H-terminated Si(100)-(2×1) (one H per dimer atom), surface Si atom (bonded to 3 Si, and to Hf of the adsorbate; 0.2 Å above the adsorbate-free surface's top heavy atom) beside the adsorbed product of the step Si-H* + Hf(MeCp)2Me(OMe) → Si-Hf(MeCp)2(OMe)* + CH4, coverage 0.85 per nm² / PBEsol ΔSCF on r2SCAN+rVV10 geometries (remark: its lab check passed, but had no case like this; the product may have lower forms) / core-level Si 2p3/2 binding energy (from the vacuum level of the adsorbate-free surface, calibrated to one measured line) 103.75 eV / core-level Si 2p3/2 binding-energy shift (relative to the substrate's own line) -0.24 eV